Computed values

Crystal; Space group; Case; Theory; Remark; Result
β-Si3N4; P63/m; interstitial Ir, charge +1, spin 1, about S6 symmetry, nucleus: Si with 4 N at 1.72 to 1.76 Å, 3.47 Å from the atom with the most spin, mean of 6 alike; DD-PBE0 on HSE06 geometries; -; integrated spin magnetization in the atom's Voronoi volume 0.002 electrons
4H-SiC; -; silicon on the carbon site neighboring titanium incorporated on the silicon sublattice, 4H polytype, charge +3, spin 1/2, on the quasi-cubic site of C and the quasi-cubic site of Si, about Cs symmetry, nucleus: Si with 4 C at 1.85 to 1.92 Å, 2.81 Å from the atom with the most spin, mean of 2 alike; PBEsol on HSE06 geometries; the ground state is unsure; integrated spin magnetization in the atom's Voronoi volume 0.004 electrons
wurtzite AlN; P63mc; C on N's site next to Ge on Al's site, charge -1, spin 1/2, about Cs symmetry, nucleus: C with 1 Ge at 1.91 Å and 3 Al at 1.93 to 1.95 Å, part of the defect, 1.91 Å from the atom with the most spin; r2SCAN on HSE06 geometries; this charge is never the stable one; integrated spin magnetization in the atom's Voronoi volume 0.002 electrons
wurtzite GaN; P63mc; Mg on Ga's site next to Zn on Ga's site, charge 0, spin 1, about Cs symmetry, nucleus: Ga with 4 N at 1.94 to 1.95 Å, 4.91 Å from the atom with the most spin, mean of 2 alike; HSE06; probably depends on the cell's size; "integrated spin magnetization in the atom's Voronoi volume 0.000 electrons; local s-channel spin population (PAW-sphere projection) -0.002 electrons; d-projected spin magnetization within the atom's PAW sphere 0.005 electrons"